Simulation summary

DFT (PBEsol) run on B19 TiPt in Pmma, (001) slab, 9.6 Å thick finished: average nearest-neighbor distance = 2.681 angstrom, geometric slab thickness excluding atomic radii = 7.538 angstrom, separation of the closest pair of atoms = 2.668 angstrom
HSE06@PBE run on Ga2SeS in P3m1, sheet, 3 layers (remark: doubtful) finished: electron affinity χ = 4.08 eV
DFT-LDA run on E-phase TiNiSi, (001) slab, 10.5 Å thick finished: average DOS within approximately ±0.2 eV of the Fermi level = 0.823 states/eV per atom
DFT (PBEsol) run on Mg4Zn3CdTe8 in R3m finished: volume = 31.4 Å3/atom
DFT (PBEsol) run on monoclinic Hf4ZrC5 in C2/m, (100) slab, 18.9 Å thick finished: average nearest-neighbor distance = 2.235 angstrom, geometric slab thickness excluding atomic radii = 17.55 angstrom, separation of the closest pair of atoms = 2.116 angstrom
LAK run on Ni2CuTe4 in Fd-3m finished: average DOS within approximately ±0.4 eV of the Fermi level = 0.582 states/eV per atom
DFT (PBE) run on orthorhombic TaGeSi in Fdd2, (010) slab, 4.4 Å thick finished: average DOS within approximately ±0.2 eV of the Fermi level = 0.539 states/eV per atom
PET-MAD-S 1.6 (machine-learned potential) run on tetragonal AuCuIn4 in I422 finished: formation energy per atom = -0.09 eV atom⁻¹
DFT-LDA run on tetragonal Mg3ZnS4 in P4/mmm, (110) slab, 10.2 Å thick finished: average nearest-neighbor distance = 2.472 angstrom, geometric slab thickness excluding atomic radii = 7.885 angstrom, separation of the closest pair of atoms = 2.371 angstrom
DFT (PBE) run on Sn3Te2 in P21/m, (010) surface, 4.0 Å film finished: surface energy γ = 0.14 J m-2
r2SCAN meta-GGA run on Sn2GeS2Se4, As substituting for Se (site 1 of 4) in a sheet, 25% As (remark: doubtful) finished: work function Φ = 4.76 eV
DFT (PBE) run on monoclinic Ga2GeSiO7 in Cm, (010) slab, 12.2 Å thick finished: electron affinity χ = 5.28 eV
SevenNet-0 (machine-learned potential) run on HfSnO4 in Cmmm finished: formation energy per atom = -2.63 eV atom⁻¹
DFT (PBE) run on V3C2F in P-4m2, Sn substituting for V (4-fold site), 16.7% Sn finished: average DOS within approximately ±0.4 eV of the Fermi level = 0.717 states/eV per atom, spin polarization near the Fermi level = 27.27 %, net μ_spin per cell = 3.113 Bohr magnetons, largest local magnetic moment (spin contribution) = 1.010 Bohr magnetons
DFT (PBE) run on trigonal Pt2S2SeTe in P3m1, isolated sheet, 1 ML (remark: doubtful) finished: ionization potential = 5.85 eV
PET-MAD-S 1.6 (machine-learned potential) run on Ti2WAl9 in P4/mmm, neutral Al vacancy (site 1 of 4), 24-atom cell, from the pure elements finished: E_form = 0.86 eV
DFT (PBEsol) run on hexagonal NbMnSi in P-62m, Ga_Si center (next to 6 Mn and 3 Nb), dopant: Ga, 16.7% finished: lattice constant a = 6.386 angstrom, c-axis length = 3.444 angstrom, ⟨d⟩ from the doped site to its 9 NNs = 2.484 angstrom, change in average atomic volume = 0.881 %
optB86b-vdW run on GeH (germanium monohydride), isolated sheet finished: electron affinity χ = 3.82 eV
DFT (PBE) run on fluorite magnesium difluoride in Fm-3m finished: highest Gamma-point phonon wavenumber of the calculated cell = 453.2 cm-1
DFT-LDA run on LiMgPdSn-type RuFeCoSi, (110) slab, 8.0 Å thick finished: average DOS within approximately ±0.2 eV of the Fermi level = 0.892 states/eV per atom, spin polarization near the Fermi level = -9.43 %, largest local magnetic moment (spin contribution) = 2.736 Bohr magnetons
DFT-LDA run on tetragonal WCrO6 in P4/n, isolated sheet, 2L (remark: doubtful) finished: electron affinity χ = 8.56 eV
DFT (PBEsol) run on Cu3Au-type MnPt3, (111) slab, 8.9 Å thick (remark: doubtful) finished: average DOS within approximately ±0.2 eV of the Fermi level = 0.989 states/eV per atom
DFT (PBEsol) run on rhombohedral PbSnSeTe in R3m, Sb_Te center, dopant: Sb, 25% finished: theoretical HOMO-LUMO gap = 0.000 eV
r2SCAN meta-GGA run on rhombohedral Sn4S5Se3 in R3m, Ga_Sn center (next to 4 S and 2 Se), dopant: Ga, 12.5% (remark: doubtful) finished: net μ_spin per cell = 0.998 Bohr magnetons, largest local magnetic moment (spin contribution) = 0.187 Bohr magnetons
DFT (PBE) run on HfSiC2 in P63mc, (11-20) surface, 6.6 Å film finished: average nearest-neighbor distance = 1.916 angstrom, geometric slab thickness excluding atomic radii = 5.202 angstrom, separation of the closest pair of atoms = 1.789 angstrom
PBE+D3 run on wurtzite aluminium arsenide, As_i^{×} center, arsenic-rich, 48 atoms/cell (remark: doubtful: it includes the strain energy of another functional's geometry) finished: E_form = 2.73 eV
DFT (PBEsol) run on tetragonal HfZrGe2O8 in I-4, Va_O^{×} center (site 1 of 2), supercell of 24 atoms finished: largest atomic shift in the host crystal = 0.349 angstrom
DFT (PBEsol) run on alpha-Ga2O3 in R-3c, (0001) surface, 4.5 Å film finished: ionization potential = 6.20 eV
DFT (PBEsol) run on Ag2S in Cmcm, (100) surface, 4.7 Å film finished: surface energy γ = 0.32 J m-2
DFT (PBEsol) run on WMoSi4 in C2/m, (110) surface, 8.9 Å film finished: work function Φ = 5.05 eV
SCAN run on hexagonal NbSe2 (niobium(IV) selenide) in P6_3/mmc, isolated sheet, 2L finished: average DOS within approximately ±0.2 eV of the Fermi level = 0.835 states/eV per atom
DFT (PBE) run on NaTl-type LiZn in Fd-3m, (111) slab, 10.5 Å thick finished: work function Φ = 2.69 eV